calcium metavanadate (CaV$_{2}$O$_{6}$) (C2/m), -1.5% (001) biaxial strain
functional: PBEsol
calculated bandgap energy: 2.87 eV

PtRhIrTi (Pmmm), -1.5% uniaxial strain parallel to [100]
functional: r2SCAN
remark: without LO-TO splitting
highest phonon wavenumber at q = 0 (without LO–TO splitting): 225 1/cm